rev-vdW-DF2 with HSE06 band edges predicts that P substituting for As (P_As) in AlAs (μ_i = μ_i(pure element) for every species) (remark: not checked against measurements) has an E_form (E_F at midgap) of -0.26 eV and an equilibrium charge state for a mid-gap Fermi level of 0.00 e.